Computed values

* organosilicate glass (SiCOH) with CH3/Si = 2/3 (Si₂₇C₁₈O₄₅H₅₄ model), reaction Si-O + HF → Si-F + H-O of one molecule with one Si-O bond, for one 1.63 Å Si–O bond selected for low transition-state energy, attacked Si coordinated by 3 O and 1 C, leaving O by 2 Si, Si–O–Si angle 134°: transition-state theory on r2SCAN+rVV10 (remark: not checked against measurements; the glass is a bond-switching model; the highest of 2 saddles; no tunnelling or back reaction) log10 of the attempt frequency in s⁻¹ at 900 °C, including the zero-point energy factor 12.3
* amorphous organosilica (SiCOH) with a quarter of its siloxane linkages replaced by Si-CH₂-Si (represented by Si₃₂C₁₆O₄₈H₃₂), reaction Si-C + H2 → Si-H + H-C of one molecule with one Si-C bond, a single 1.87 Å bond, picked for its low product energy, between the attacked Si (bound to 2 O, 2 C) and the leaving C (bound to 2 H, 2 Si, angles to the bond 107°, 111°, 116°): transition-state theory on r2SCAN+rVV10 (remark: not checked against measurements; the glass is a bond-switching model; other bonds change too; no tunnelling or back reaction) log10 of the attempt frequency in s⁻¹ at 25 °C, including the zero-point energy factor 9.2, log10 rate coefficient (s⁻¹, molecule already at the bond, 400 °C) -12.3, log10(r/s⁻¹) for the per-bond rate r at 400 °C and an equilibrium gas pressure of 1 bar -14.6, log10 of the attempt frequency in s⁻¹ at 400 °C, including the zero-point energy factor 9.2, log10 rate coefficient (s⁻¹, molecule already at the bond, 900 °C) -3.3, log10(r/s⁻¹) for the per-bond rate r at 900 °C and an equilibrium gas pressure of 1 bar -5.6
* hydrogenated amorphous carbon with 36 atomic percent hydrogen (simulated as C₉₆H₅₄), reaction C=C + HF → C(F)-CH of one molecule with one C=C bond, at one 1.32 Å bond picked as typical, with the attacked C bonded to 3 C, and the double bond's other C to 3 C at angles of 116° and 126° to the bond: transition-state theory on r2SCAN+rVV10 (remark: not checked against measurements; the glass is a bond-switching model; no tunnelling or back reaction) log10 of the attempt frequency in s⁻¹ at 900 °C, including the zero-point energy factor 11.9
* fluorosilicate glass (SiOF) with 7% F (modelled as Si36F8O68), reaction Si-F + H2O → Si-OH + HF of one molecule with one Si-F bond, at one 1.58 Å bond picked for a low transition state, with the attacked Si bonded to 1 F and 3 O, and the leaving F to 1 Si: transition-state theory on r2SCAN+rVV10 (remark: not checked against measurements; the glass is a bond-switching model; no tunnelling or back reaction) log10 of the attempt frequency in s⁻¹ at 25 °C, including the zero-point energy factor 14.2, log10 rate coefficient (s⁻¹, molecule already at the bond, 400 °C) 10.5, log10(r/s⁻¹) for the per-bond rate r at 400 °C and an equilibrium gas pressure of 1 bar -0.2, log10 of the attempt frequency in s⁻¹ at 400 °C, including the zero-point energy factor 13.4, log10 rate coefficient (s⁻¹, molecule already at the bond, 900 °C) 11.5, log10(r/s⁻¹) for the per-bond rate r at 900 °C and an equilibrium gas pressure of 1 bar 1.9
* SiCO glass without hydrogen (carbon content 9 at.%, represented by Si₄₂C₁₀O₆₄), reaction Si-C + H2 → Si-H + H-C of one molecule with one Si-C bond, at a representative 1.92 Å Si–C bond, with the attacked Si coordinated by 2 O and 2 C, and the leaving C by 4 Si at 100°, 110° and 113° to that bond: transition-state theory on r2SCAN+rVV10 (remark: not checked against measurements; the glass is a bond-switching model; other bonds change too; no tunnelling or back reaction) log10 of the attempt frequency in s⁻¹ at 900 °C, including the zero-point energy factor 13.1
* SiOCN glass (H atomic fraction 11%, model stoichiometry Si₄₀O₄₀N₁₈C₁₀H₁₄), reaction Si-O + HF → Si-F + H-O of one molecule with one Si-O bond, one typical scissile bond of 1.63 Å, first coordination shell of the attacked Si: 2 O, 1 N, 1 C, of the leaving O: 2 Si subtending 126°: transition-state theory on r2SCAN+rVV10 (remark: not checked against measurements; the glass is a bond-switching model; the attacked bond doesn't fully break; no tunnelling or back reaction) log10 of the attempt frequency in s⁻¹ at 25 °C, including the zero-point energy factor 13.3, log10 rate coefficient (s⁻¹, molecule already at the bond, 400 °C) -1.7, log10(r/s⁻¹) for the per-bond rate r at 400 °C and an equilibrium gas pressure of 1 bar -3.0, log10 of the attempt frequency in s⁻¹ at 400 °C, including the zero-point energy factor 12.6, log10 rate coefficient (s⁻¹, molecule already at the bond, 900 °C) 4.2, log10(r/s⁻¹) for the per-bond rate r at 900 °C and an equilibrium gas pressure of 1 bar 0.6
* a-SiCN:H with 39 at.% H (modeled as Si₃₆N₂₂C₂₈H₅₄), reaction Si-C + H2O → Si-OH + H-C of one molecule with one Si-C bond, one site selected for low TS energy, d(Si–C) = 1.91 Å, attacked Si with 1 N and 3 C neighbors, leaving C with 4 Si, ∠Si–C–Si = 99°, 102°, 108° from the attacked bond: transition-state theory on r2SCAN+rVV10 (remark: not checked against measurements; the glass is a bond-switching model; other bonds change too; the highest of 3 saddles; rough, as the saddle's unstable mode wasn't resolved; no tunnelling or back reaction) log10 of the attempt frequency in s⁻¹ at 25 °C, including the zero-point energy factor 11.6, log10 rate coefficient (s⁻¹, molecule already at the bond, 400 °C) 3.4, log10(r/s⁻¹) for the per-bond rate r at 400 °C and an equilibrium gas pressure of 1 bar -2.3, log10 of the attempt frequency in s⁻¹ at 400 °C, including the zero-point energy factor 11.4, log10 rate coefficient (s⁻¹, molecule already at the bond, 900 °C) 6.7, log10(r/s⁻¹) for the per-bond rate r at 900 °C and an equilibrium gas pressure of 1 bar 0.7
* a-SiC:H with 42 at.% H (modeled as Si₄₀C₄₄H₆₀), reaction Si-Si + HF → Si-F + H-Si of one molecule with one Si-Si bond, one site selected for a low-lying transition state, d(Si–Si) = 2.47 Å, attacked Si with 3 C and 1 Si neighbors, leaving Si with 3 C and 1 Si, ∠ at the latter = 101°, 110° and 119° from this bond: transition-state theory on r2SCAN+rVV10 (remark: not checked against measurements; the glass is a bond-switching model; other bonds change too; no tunnelling or back reaction) log10 of the attempt frequency in s⁻¹ at 900 °C, including the zero-point energy factor 13.5
* a-Si₂N₂O, reaction Si-N + H2 → Si-H + H-N of one molecule with one Si-N bond, single site chosen for a low-energy TS and product: bond length 1.88 Å, Si under attack bound to 4 N, departing N bound to 3 Si with angles of 89° and 156° to that bond: transition-state theory on r2SCAN+rVV10 (remark: not checked against measurements; a learned potential made the glass; no tunnelling or back reaction) log10 of the attempt frequency in s⁻¹ at 25 °C, including the zero-point energy factor 12.8, log10 rate coefficient (s⁻¹, molecule already at the bond, 400 °C) 8.6, log10(r/s⁻¹) for the per-bond rate r at 400 °C and an equilibrium gas pressure of 1 bar -2.4, log10 of the attempt frequency in s⁻¹ at 400 °C, including the zero-point energy factor 12.8, log10 rate coefficient (s⁻¹, molecule already at the bond, 900 °C) 10.3, log10(r/s⁻¹) for the per-bond rate r at 900 °C and an equilibrium gas pressure of 1 bar 1.4
* a-SiO₂, reaction Si-O + HCl → Si-Cl + H-O of one molecule with one Si-O bond, breaking one 1.63 Å bond, chosen for its low saddle-point energy, between an attacked Si with 4 O ligands and a leaving O linking 2 Si at an angle of 122°: transition-state theory on r2SCAN+rVV10 (remark: not checked against measurements; a learned potential made the glass; the highest of 2 saddles; rough, as the saddle's unstable mode wasn't resolved; no tunnelling or back reaction) log10 of the attempt frequency in s⁻¹ at 900 °C, including the zero-point energy factor 11.1
* borophosphosilicate glass with three B and two P to 14 Si (modelled as Si28B6P4O75), reaction B-O + HCl → B-Cl + H-O of one molecule with one B-O bond, at one 1.36 Å bond picked as typical, with the attacked B bonded to 3 O, and the leaving O to 1 B and 1 Si at an angle of 137° to the bond: transition-state theory on r2SCAN+rVV10 (remark: not checked against measurements; the glass is a bond-switching model; the attacked bond doesn't fully break; no tunnelling or back reaction) log10 of the attempt frequency in s⁻¹ at 25 °C, including the zero-point energy factor 13.7, log10 rate coefficient (s⁻¹, molecule already at the bond, 400 °C) 3.6, log10(r/s⁻¹) for the per-bond rate r at 400 °C and an equilibrium gas pressure of 1 bar -3.3, log10 of the attempt frequency in s⁻¹ at 400 °C, including the zero-point energy factor 13.3, log10 rate coefficient (s⁻¹, molecule already at the bond, 900 °C) 7.6, log10(r/s⁻¹) for the per-bond rate r at 900 °C and an equilibrium gas pressure of 1 bar 0.6
* organosilicate glass (SiCOH) with one methyl group to each Si (modelled as Si22C22O33H66), reaction Si-O + HCl → Si-Cl + H-O of one molecule with one Si-O bond, at one 1.61 Å bond picked as typical, with the attacked Si bonded to 3 O and 1 C, and the leaving O to 2 Si at an angle of 149° to the bond: transition-state theory on r2SCAN+rVV10 (remark: not checked against measurements; the glass is a bond-switching model; rough, as the saddle's unstable mode wasn't resolved; no tunnelling or back reaction) log10 of the attempt frequency in s⁻¹ at 900 °C, including the zero-point energy factor 11.4
* organosilicate glass (SiCOH) with one methyl group to three Si (modelled as Si30C10O55H30), reaction Si-O + HCl → Si-Cl + H-O of one molecule with one Si-O bond, at one 1.62 Å bond picked for a low transition state, with the attacked Si bonded to 4 O, and the leaving O to 2 Si at an angle of 122° to the bond: transition-state theory on r2SCAN+rVV10 (remark: not checked against measurements; the glass is a bond-switching model; no tunnelling or back reaction) log10 of the attempt frequency in s⁻¹ at 25 °C, including the zero-point energy factor 11.9, log10 rate coefficient (s⁻¹, molecule already at the bond, 400 °C) 3.0, log10(r/s⁻¹) for the per-bond rate r at 400 °C and an equilibrium gas pressure of 1 bar -0.7, log10 of the attempt frequency in s⁻¹ at 400 °C, including the zero-point energy factor 11.6, log10 rate coefficient (s⁻¹, molecule already at the bond, 900 °C) 6.5, log10(r/s⁻¹) for the per-bond rate r at 900 °C and an equilibrium gas pressure of 1 bar 1.9
* hydrogenated amorphous silicon, with 10% H (modelled as H12Si108), reaction Si-H + HF → Si-F + H2 of one molecule with one Si-H bond, at one 1.5 Å bond picked for a low product, with the attacked Si bonded to 1 H and 3 Si, and the leaving H to 1 Si: transition-state theory on r2SCAN+rVV10 (remark: not checked against measurements; a learned potential made the glass; no tunnelling or back reaction) log10 of the attempt frequency in s⁻¹ at 25 °C, including the zero-point energy factor 13.7, log10 rate coefficient (s⁻¹, molecule already at the bond, 400 °C) 2.1, log10 of the attempt frequency in s⁻¹ at 400 °C, including the zero-point energy factor 12.9, log10 rate coefficient (s⁻¹, molecule already at the bond, 900 °C) 6.4, log10 of the attempt frequency in s⁻¹ at 900 °C, including the zero-point energy factor 12.6
* a-InGaZnO₄, reaction Ga-O + H2 → Ga-H + H-O of one molecule with one Ga-O bond, at one 1.86 Å bond picked as typical, with the attacked Ga bonded to 4 O, and the leaving O to 2 Ga, 1 Zn and 1 In at angles of 83°, 98° and 116° to the bond: transition-state theory on r2SCAN+rVV10 (remark: not checked against measurements; a learned potential made the glass; other bonds change too; reducing the cations instead may be far more favourable; the attacked bond doesn't fully break; no tunnelling or back reaction) log10 of the attempt frequency in s⁻¹ at 25 °C, including the zero-point energy factor 14.0, log10 of the attempt frequency in s⁻¹ at 400 °C, including the zero-point energy factor 13.5, log10 of the attempt frequency in s⁻¹ at 900 °C, including the zero-point energy factor 13.3
* a-GeS₂, reaction Ge-S + HF → Ge-F + H-S of one molecule with one Ge-S bond, attack at the Ge of one GeS4 unit, 2.23 Å bond taken as typical, leaving S shared by 2 Ge with a bridging angle of 109°: transition-state theory on r2SCAN+rVV10 (remark: not checked against measurements; a learned potential made the glass; no tunnelling or back reaction) log10 of the attempt frequency in s⁻¹ at 900 °C, including the zero-point energy factor 12.9
* amorphous HfSiO4, reaction Hf-O + H2 → Hf-H + H-O of one molecule with one Hf-O bond, at one 2.24 Å bond picked as typical, with the attacked Hf bonded to 6 O, and the leaving O to 1 Si and 2 Hf at angles of 104° and 127° to the bond: transition-state theory on r2SCAN+rVV10 (remark: not checked against measurements; a learned potential made the glass; the attacked bond doesn't fully break; no tunnelling or back reaction) log10 of the attempt frequency in s⁻¹ at 25 °C, including the zero-point energy factor 10.8, log10 of the attempt frequency in s⁻¹ at 400 °C, including the zero-point energy factor 10.9, log10 of the attempt frequency in s⁻¹ at 900 °C, including the zero-point energy factor 10.8
* amorphous Si4O5N2, reaction Si-N + H2O → Si-OH + H-N of one molecule with one Si-N bond, at one 1.73 Å bond picked as typical, with the attacked Si bonded to 2 O and 2 N, and the leaving N to 3 Si at angles of 107° and 129° to the bond: transition-state theory on r2SCAN+rVV10 (remark: not checked against measurements; a learned potential made the glass; other bonds change too; includes the molecule's move from another atom, where it may react more easily; the attacked bond doesn't fully break; no tunnelling or back reaction) log10 of the attempt frequency in s⁻¹ at 25 °C, including the zero-point energy factor 14.9, log10 rate coefficient (s⁻¹, molecule already at the bond, 400 °C) -0.4, log10 of the attempt frequency in s⁻¹ at 400 °C, including the zero-point energy factor 13.8, log10 rate coefficient (s⁻¹, molecule already at the bond, 900 °C) 5.3, log10 of the attempt frequency in s⁻¹ at 900 °C, including the zero-point energy factor 13.4
* a-GeSe₂, reaction Se-Se + HF → Se-F + H-Se of one molecule with one Se-Se bond, at one 2.36 Å bond picked as typical, with the attacked Se bonded to 1 Se and 1 Ge, and the leaving Se to 1 Ge and 1 Se at an angle of 98° to the bond: transition-state theory on r2SCAN+rVV10 (remark: not checked against measurements; a learned potential made the glass; the attacked bond doesn't fully break; a higher saddle may lie on the way; no tunnelling or back reaction) log10 of the attempt frequency in s⁻¹ at 25 °C, including the zero-point energy factor 13.2, log10 rate coefficient (s⁻¹, molecule already at the bond, 400 °C) -4.9, log10(r/s⁻¹) for the per-bond rate r at 400 °C and an equilibrium gas pressure of 1 bar -8.5, log10 of the attempt frequency in s⁻¹ at 400 °C, including the zero-point energy factor 12.4, log10 rate coefficient (s⁻¹, molecule already at the bond, 900 °C) 2.2, log10(r/s⁻¹) for the per-bond rate r at 900 °C and an equilibrium gas pressure of 1 bar -2.3
* hydrogenated amorphous silicon nitride (SiN:H) with 20% H (modelled as Si44N62H26), reaction Si-H + HBr → Si-Br + H2 of one molecule with one Si-H bond, at one 1.48 Å bond picked for a low transition state, with the attacked Si bonded to H at 1.48, N at 1.72, N at 1.73 and N at 1.75 Å, and the leaving H to 1 Si: transition-state theory on r2SCAN+rVV10 (remark: not checked against measurements; the glass is a bond-switching model; no tunnelling or back reaction) log10 of the attempt frequency in s⁻¹ at 25 °C, including the zero-point energy factor 13.4, log10 rate coefficient (s⁻¹, molecule already at the bond, 400 °C) 2.2, log10(r/s⁻¹) for the per-bond rate r at 400 °C and an equilibrium gas pressure of 1 bar 0.3, log10 of the attempt frequency in s⁻¹ at 400 °C, including the zero-point energy factor 13.4, log10 rate coefficient (s⁻¹, molecule already at the bond, 900 °C) 7.1, log10(r/s⁻¹) for the per-bond rate r at 900 °C and an equilibrium gas pressure of 1 bar 3.1
* Si₃₆O₇₅H₆ model of amorphous SiO₂ with a 1:6 OH-to-Si ratio, reaction Si-O + HF → Si-F + H-O of one molecule with one Si-O bond, attack at the Si of one SiO4 unit, 1.62 Å bond taken as typical, leaving O shared by 2 Si with a bridging angle of 131°: transition-state theory on r2SCAN+rVV10 (remark: not checked against measurements; the glass is a bond-switching model; the attacked bond doesn't fully break; no tunnelling or back reaction) log10 of the attempt frequency in s⁻¹ at 900 °C, including the zero-point energy factor 13.2
* borosilicate glass (Si₃₀B₈O₇₂ model, Si:B = 15:4), reaction Si-O + HF → Si-F + H-O of one molecule with one Si-O bond, attack at the Si of one SiO4 unit, 1.61 Å bond taken as typical, leaving O shared by 2 Si with a bridging angle of 148°: transition-state theory on r2SCAN+rVV10 (remark: not checked against measurements; the glass is a bond-switching model; no tunnelling or back reaction) log10 of the attempt frequency in s⁻¹ at 900 °C, including the zero-point energy factor 11.7
* phosphosilicate glass (P/Si molar ratio 0.125, simulated as Si₃₂P₄O₇₄), reaction P-O + NH3 → P-NH2 + H-O of one molecule with one P-O bond, P–O scission at a site chosen as representative, 1.56 Å bond, target P bound to 4 O, leaving-group O shared by 1 P and 1 Si with a bridging angle of 143°: transition-state theory on r2SCAN+rVV10 (remark: not checked against measurements; the glass is a bond-switching model; other bonds change too; the highest of 2 saddles; the H passes by way of another atom; includes the molecule's move from another atom, where it may react more easily; a higher saddle may lie on the way; no tunnelling or back reaction) log10 of the attempt frequency in s⁻¹ at 25 °C, including the zero-point energy factor 15.1, log10 rate coefficient (s⁻¹, molecule already at the bond, 400 °C) -1.7, log10 of the attempt frequency in s⁻¹ at 400 °C, including the zero-point energy factor 13.8, log10 rate coefficient (s⁻¹, molecule already at the bond, 900 °C) 4.6, log10 of the attempt frequency in s⁻¹ at 900 °C, including the zero-point energy factor 13.4
* Si-rich hydrogenated amorphous silicon nitride (a-SiN:H, 13 at.% H, Si₅₂N₅₆H₁₆ supercell), reaction Si-N + NH3 → Si-NH2 + H-N of one molecule with one Si-N bond, one representative bond, d(Si–N) = 1.75 Å, forming ∠Si–N–Si = 118° and 127°, attacked Si bound to 4 N, leaving N to 3 Si: transition-state theory on r2SCAN+rVV10 (remark: not checked against measurements; the glass is a bond-switching model; the attacked bond doesn't fully break; a higher saddle may lie on the way; no tunnelling or back reaction) log10 of the attempt frequency in s⁻¹ at 900 °C, including the zero-point energy factor 11.6